DFT results

| Compound | Symmetry | System | Method | Result |
|---|---|---|---|---|
| Re4S3Se2Te3 | P3m1 | - | LDA | DOS within ~0.4 eV of E_F 0.758 states/eV per atom |
| PZT 50/50 | Fm3̄m | - | LDA | calculated direct band gap 2.380 eV |
| Al₃IrNiPt | P4mm | - | r²SCAN | ΔE_f -0.91 eV/atom |
| MoReS₄ | P6̄m2 | under 8 GPa pressure | PBE+D3(BJ) | lattice parameter a 3.061 Å; c 11.36 Å; D_calc 7.392 g/cm^3; mean nearest-neighbour distance 2.379 Å; min. Re–1NN distance 2.384 Å; d_max from Re to its first coordination shell 2.384 Å |